First-principles data

compound, system, theory, remark, result
amorphous In-Zn oxide (In:Zn = 2:1), "In atom (bonded to 6 O at 2.13 to 2.26 Å), defect-free, quenched sample 3", r²SCAN, "such values missed their lab check, which had only other elements; a learned potential made the glass; the sign means little, as η is near 1", ¹¹⁵In quadrupolar coupling constant C_Q -90 MHz; EFG asymmetry parameter η 0.94
amorphous In-Ga-Zn oxide (In:Ga:Zn = 2:1:2), "In atom (bonded to 6 O at 2.06 to 2.53 Å), defect-free, quenched sample 5", r²SCAN, "such values missed their lab check, which had only other elements; a learned potential made the glass", ¹¹⁵In quadrupolar coupling constant C_Q -195 MHz; EFG asymmetry parameter η 0.65
amorphous In-Ga-Zn oxide (In:Ga:Zn = 4:1:1), "In atom (bonded to 6 O; 3.50 Å from the defect) at an O vacancy (charge 0; the missing O was bonded to 4 In; nearest metals In at 1.8 Å, In at 2.1 Å, In at 2.2 Å, In at 2.8 Å and In at 3.5 Å)", HSE06 on r2SCAN geometries, "such values missed their lab check, which had only other elements; a learned potential made the glass; includes a lasting rearrangement of the glass; the sign means little, as η is near 1", ¹¹⁵In quadrupolar coupling constant C_Q 245 MHz
a-InZnO (In:Zn = 1:1), "In atom (bonded to 6 O at 2.16 to 2.21 Å), quenched sample no. 6, free of defects", HSE06 on r2SCAN geometries, "such values missed their lab check, which had only other elements; a learned potential made the glass", ¹¹⁵In quadrupolar coupling constant C_Q 184 MHz
amorphous InGaZnO4 cooled from the melt at 270 K/ps, "In atom (bonded to 5 O; 3.24 Å from the defect) at an O vacancy with one H 2.1 Å away (charge -1; as H on metal; the missing O was bonded to 1 Ga and 3 Zn; the metals nearest to the vacant site are Ga at 1.7 Å, Zn at 1.8 Å, Zn at 2.0 Å, Zn at 2.6 Å and Zn at 2.7 Å)", HSE06 on r2SCAN geometries, "such values missed their lab check, which had only other elements; a learned potential made the glass; it may ionize in a larger cell; metals trap two of the electrons, and in HSE06 such forms are almost never as stable as charge +1; includes a lasting rearrangement of the glass", ¹¹⁵In quadrupolar coupling constant C_Q -150 MHz
amorphous 1:3:2 indium-gallium-zinc oxide, "In atom (neighbours O at 2.12, 2.13, 2.14, 2.22, 2.26 and 2.27 Å; nearest metal Zn at 2.98 Å; 3.53 Å from the defect) at an O vacancy (charge +2; the missing O was bonded to 2 Ga; nearest metals Ga at 1.6 Å, Ga at 2.7 Å, Zn at 2.8 Å, Ga at 3.1 Å and In at 3.5 Å)", HSE06 on r2SCAN geometries, "such values missed their lab check, which had only other elements; a learned potential made the glass; includes a lasting rearrangement of the glass", ¹¹⁵In quadrupolar coupling constant C_Q 149 MHz; EFG asymmetry parameter η 0.70
amorphous In-Zn oxide (In:Zn = 1:5), "In atom (bonded to 4 O; 3.23 Å from the defect) at an O vacancy (charge +2; the missing O was bonded to 4 Zn; nearest metals Zn at 2.1 Å, Zn at 2.4 Å, Zn at 2.5 Å, Zn at 3.1 Å and Zn at 3.2 Å)", r²SCAN, "such values missed their lab check, which had only other elements; a learned potential made the glass; includes a lasting rearrangement of the glass; the sign means little, as η is near 1", ¹¹⁵In quadrupolar coupling constant C_Q -168 MHz; EFG asymmetry parameter η 0.93
amorphous 5:1:6 indium-gallium-zinc oxide, "In atom (bonded to 5 O; to 6 O without the defect; 3.47 Å from the defect) at interstitial H (charge +1; as a hydroxyl; nearest metals Ga at 2.4 Å, In at 2.6 Å, Zn at 2.9 Å, In at 3.1 Å and In at 3.2 Å)", LAK on r2SCAN geometries, "such values missed their lab check, which had only other elements; a learned potential made the glass", ¹¹⁵In quadrupolar coupling constant C_Q 185 MHz
a-InGaO (In:Ga = 2:1), "In atom (neighbours O at 2.11, 2.12, 2.17, 2.19, 2.21 and 2.25 Å; nearest metal In at 3.05 Å; 3.69 Å from the defect) at an O vacancy (charge +2; the missing O was bonded to 2 In and 2 Ga; nearest metals In at 1.8 Å, Ga at 2.1 Å, In at 2.2 Å, Ga at 2.6 Å and Ga at 3.4 Å)", LAK on r2SCAN geometries, "such values missed their lab check, which had only other elements; a learned potential made the glass; includes a lasting rearrangement of the glass", ¹¹⁵In quadrupolar coupling constant C_Q 71 MHz; EFG asymmetry parameter η 0.88
amorphous 3:1:2 indium-gallium-zinc oxide, "In atom (bonded to 5 O; to 6 O without the defect; 2.54 Å from the defect) at an O vacancy holding two H (charge 0; as two H on metals; the missing O was bonded to 4 In; nearest metals In at 2.1 Å, In at 2.2 Å, In at 2.5 Å, In at 2.5 Å and Ga at 3.6 Å)", HSE06 on r2SCAN geometries, "such values missed their lab check, which had only other elements; a learned potential made the glass", ¹¹⁵In quadrupolar coupling constant C_Q 241 MHz
a-In2O3, "In atom (bonded to 5 O; 3.99 Å from the defect) at an O vacancy (charge 0; the missing O was bonded to 4 In; nearest metals In at 2.0 Å, In at 2.2 Å, In at 2.5 Å, In at 2.5 Å and In at 3.4 Å)", LAK on r2SCAN geometries, "such values missed their lab check, which had only other elements; a learned potential made the glass; it may ionize in a larger cell", ¹¹⁵In quadrupolar coupling constant C_Q -247 MHz
amorphous 1:4:1 indium-gallium-zinc oxide, "In atom (bonded to 5 O and 1 H; to 6 O without the defect; 2.02 Å from the defect) at an O vacancy holding one H (charge -1; as H on metal; the missing O was bonded to 1 In, 1 Ga and 1 Zn; nearest metals Ga at 1.7 Å, In at 2.0 Å, Zn at 2.2 Å, Ga at 3.2 Å and Ga at 3.7 Å)", HSE06 on r2SCAN geometries, "such values missed their lab check, which had only other elements; a learned potential made the glass; metals trap two of the electrons, and in HSE06 such forms are almost never as stable as charge +1", ¹¹⁵In quadrupolar coupling constant C_Q -196 MHz
a-InGaO (In:Ga = 3:1), "In atom (bonded to 6 O at 2.07 to 2.41 Å), quenched sample no. 8, free of defects", r²SCAN, "such values missed their lab check, which had only other elements; a learned potential made the glass; the sign means little, as η is near 1", ¹¹⁵In quadrupolar coupling constant C_Q 144 MHz; EFG asymmetry parameter η 0.98
amorphous 3:1:1 indium-gallium-zinc oxide, "In atom (bonded to 5 O at 2.02 to 2.31 Å), quenched sample no. 7, free of defects", HSE06 on r2SCAN geometries, "such values missed their lab check, which had only other elements; a learned potential made the glass", ¹¹⁵In quadrupolar coupling constant C_Q 263 MHz
a-InZnO (In:Zn = 5:1), "In atom (bonded to 6 O at 2.07 to 2.43 Å), quenched sample no. 4, free of defects", HSE06 on r2SCAN geometries, "such values missed their lab check, which had only other elements; a learned potential made the glass", ¹¹⁵In quadrupolar coupling constant C_Q 190 MHz
amorphous 1:2:1 indium-gallium-zinc oxide, "In atom (bonded to 5 O; 3.82 Å from the defect) at an O vacancy (charge +2; the missing O was bonded to 2 Ga and 1 Zn; nearest metals Zn at 2.1 Å, Ga at 2.3 Å, Ga at 2.9 Å, Ga at 3.0 Å and Zn at 3.7 Å)", HSE06 on r2SCAN geometries, "such values missed their lab check, which had only other elements; a learned potential made the glass", ¹¹⁵In quadrupolar coupling constant C_Q 100 MHz
amorphous 10:1:1 indium-gallium-zinc oxide, "In atom (bonded to 5 O at 2.06 to 2.28 Å), quenched sample no. 7, free of defects", r²SCAN, "such values missed their lab check, which had only other elements; a learned potential made the glass", ¹¹⁵In quadrupolar coupling constant C_Q 220 MHz; EFG asymmetry parameter η 0.37
amorphous 2:3:1 indium-gallium-zinc oxide, "In atom (bonded to 5 O at 2.07 to 2.17 Å) (the lower in coupling of 2 such), quenched sample no. 5, free of defects", HSE06 on r2SCAN geometries, "such values missed their lab check, which had only other elements; a learned potential made the glass; the sign means little, as η is near 1", ¹¹⁵In quadrupolar coupling constant C_Q -154 MHz
a-InZnO (In:Zn = 1:3), "In atom (bonded to 5 O; 3.80 Å from the defect) at interstitial H (charge -1; as H on metal; nearest metals Zn at 1.7 Å, In at 1.9 Å, Zn at 2.2 Å, In at 2.5 Å and Zn at 2.9 Å)", HSE06 on r2SCAN geometries, "such values missed their lab check, which had only other elements; a learned potential made the glass; usually not the lowest form at this charge", ¹¹⁵In quadrupolar coupling constant C_Q 261 MHz
amorphous 4:2:3 indium-gallium-zinc oxide, "In atom (bonded to 5 O; 3.47 Å from the defect) at an O vacancy (charge +2; the missing O was bonded to 1 In, 1 Ga and 1 Zn; nearest metals In at 2.3 Å, Zn at 2.7 Å, Zn at 2.7 Å, Ga at 3.2 Å and Ga at 3.4 Å)", HSE06 on r2SCAN geometries, "such values missed their lab check, which had only other elements; a learned potential made the glass; includes a lasting rearrangement of the glass; the sign means little, as η is near 1", ¹¹⁵In quadrupolar coupling constant C_Q 204 MHz
a-InZnO (In:Zn = 1:2), "In atom (bonded to 5 O; to 4 O without the defect; 3.46 Å from the defect) at interstitial H (charge +1; as a hydroxyl; nearest metals Zn at 2.3 Å, Zn at 2.4 Å, Zn at 2.5 Å, In at 2.6 Å and Zn at 2.7 Å)", r²SCAN, "such values missed their lab check, which had only other elements; a learned potential made the glass; includes a lasting rearrangement of the glass", ¹¹⁵In quadrupolar coupling constant C_Q -299 MHz; EFG asymmetry parameter η 0.54
amorphous 1:1:4 indium-gallium-zinc oxide, "In atom (bonded to 5 O; to 6 O without the defect; 3.49 Å from the defect) at interstitial H (charge -1; as a hydroxyl; nearest metals Zn at 2.4 Å, Ga at 2.6 Å, Zn at 2.6 Å, Ga at 2.7 Å and Zn at 2.8 Å)", r²SCAN, "such values missed their lab check, which had only other elements; a learned potential made the glass; the structure isn't a minimum in HSE06; it may ionize in a larger cell; metals trap two of the electrons, and in HSE06 such forms are almost never as stable as charge +1; includes a lasting rearrangement of the glass", ¹¹⁵In quadrupolar coupling constant C_Q 386 MHz; EFG asymmetry parameter η 0.54
amorphous In-Ga oxide (In:Ga = 1:2), "In atom (with a share of the trapped electrons; neighbours O at 2.13, 2.14, 2.22 and 2.25 Å; H at 2.33 Å; nearest metal Ga at 2.62 Å; 1.63 Å from the defect) at an O vacancy holding one H (charge -1; as H on metal; the missing O was bonded to 2 In and 1 Ga; nearest metals In at 1.6 Å, Ga at 1.8 Å, In at 2.5 Å, Ga at 3.1 Å and Ga at 3.3 Å)", HSE06 on r2SCAN geometries, "such values missed their lab check, which had only other elements; a learned potential made the glass; metals trap two of the electrons, and in HSE06 such forms are almost never as stable as charge +1", ¹¹⁵In quadrupolar coupling constant C_Q -232 MHz; EFG asymmetry parameter η 0.37
amorphous In-Ga oxide (In:Ga = 1:5), "In atom (bonded to 6 O and 1 H; to 6 O without the defect; 1.94 Å from the defect) at interstitial H (charge -1; as H on metal; nearest metals Ga at 1.9 Å, In at 1.9 Å, Ga at 3.0 Å, Ga at 3.2 Å and Ga at 3.5 Å)", HSE06 on r2SCAN geometries, "such values missed their lab check, which had only other elements; a learned potential made the glass; usually not the lowest form at this charge; the sign means little, as η is near 1", ¹¹⁵In quadrupolar coupling constant C_Q -178 MHz
amorphous 2:1:3 indium-gallium-zinc oxide, "In atom (bonded to 6 O; to 5 O without the defect; 3.81 Å from the defect) at an O vacancy with one H 3.6 Å away (charge -1; as H on metal; the missing O was bonded to 1 In, 2 Ga and 1 Zn; the metals nearest to the vacant site are Ga at 1.3 Å, In at 1.7 Å, Zn at 2.7 Å, Ga at 3.1 Å and Zn at 3.3 Å)", HSE06 on r2SCAN geometries, "such values missed their lab check, which had only other elements; a learned potential made the glass; metals trap two of the electrons, and in HSE06 such forms are almost never as stable as charge +1", ¹¹⁵In quadrupolar coupling constant C_Q 180 MHz
amorphous In-Ga-Zn oxide (In:Ga:Zn = 1:1:2), "In atom (bonded to 5 O; 2.81 Å from the defect) at an O vacancy holding two H (charge +2; as one H on metal and a hydroxyl; the missing O was bonded to 1 In, 1 Ga and 2 Zn; nearest metals Zn at 2.0 Å, Zn at 2.0 Å, In at 2.2 Å, Ga at 2.4 Å and Zn at 3.4 Å)", LAK on r2SCAN geometries, "such values missed their lab check, which had only other elements; a learned potential made the glass", ¹¹⁵In quadrupolar coupling constant C_Q -286 MHz
a-InGaO (In:Ga = 1:1), "In atom (neighbours O at 2.06, 2.08, 2.08, 2.17 and 2.18 Å; nearest metal In at 3.27 Å; 2.61 Å from the defect) at interstitial H (charge +1; as a hydroxyl; nearest metals In at 2.5 Å, In at 2.6 Å, In at 2.7 Å, Ga at 2.8 Å and Ga at 2.8 Å)", LAK on r2SCAN geometries, "such values missed their lab check, which had only other elements; a learned potential made the glass; includes a lasting rearrangement of the glass", ¹¹⁵In quadrupolar coupling constant C_Q 178 MHz; EFG asymmetry parameter η 0.45
amorphous 5:1:3 indium-gallium-zinc oxide, "In atom (bonded to 5 O; 3.99 Å from the defect) at interstitial H (charge -1; as H on metal; nearest metals In at 2.0 Å, In at 2.0 Å, Zn at 2.6 Å, Zn at 3.0 Å and Ga at 3.2 Å)", r²SCAN, "such values missed their lab check, which had only other elements; a learned potential made the glass; usually not the lowest form at this charge; the sign means little, as η is near 1", ¹¹⁵In quadrupolar coupling constant C_Q 109 MHz; EFG asymmetry parameter η 0.97